First-principles data

[DFT-HSE06] Sn3Ti2O10 in P-421m, No. 113: heat of formation = -2.3 eV per atom
[r²SCAN+rVV10] AlLa3Te6 in Cmc21, No. 36: heat of formation = -1.5 eV per atom
[r²SCAN+rVV10] 4H-SnS2: heat of formation = -0.5 eV per atom; vs experiment: SnS2 (CdI2 type, P-3m1): formation enthalpy -148 kJ/mol
[DFT-r2SCAN] CaKP in P4/nmm, No. 129: heat of formation = -1.0 eV per atom
[DFT-r2SCAN] Zn2Cd3TeSe4 in Imm2, No. 44: heat of formation = -0.7 eV per atom
[DFT-r2SCAN] NbMnCl6 in P-31c, No. 163: heat of formation = -1.5 eV per atom
[DFT-HSE06] GeSi2O6 in C2/c, No. 15: heat of formation = -2.5 eV per atom
[DFT-r2SCAN] MgRuSb in P4/nmm: heat of formation = -0.4 eV per atom
[r²SCAN+rVV10] SnCdNa2S4 in I-4, No. 82: heat of formation = -0.9 eV per atom
[DFT-r2SCAN] Ti4GeN2 in P63/mmc, No. 194: heat of formation = -1.4 eV per atom
[DFT-r2SCAN] Co3Si2 in P-3m1, No. 164: heat of formation = -0.3 eV per atom
[revTPSS] AuPt2 in P-3m1, No. 164: heat of formation = 0.0 eV per atom